Computed values

MACE-MPA-0+D3(BJ) (machine-learned potential) gives B2AsSb (P-4m2) (+2% biaxial strain in the (001) plane) a lowest optical phonon at the zone centre (negative if imaginary) of 128.5 cm⁻¹.
PET-OMat-S (machine-learned potential) predicts that VTaNbC3 (P3m1) has a lowest optical phonon at the zone centre (negative if imaginary) of 104.7 cm⁻¹.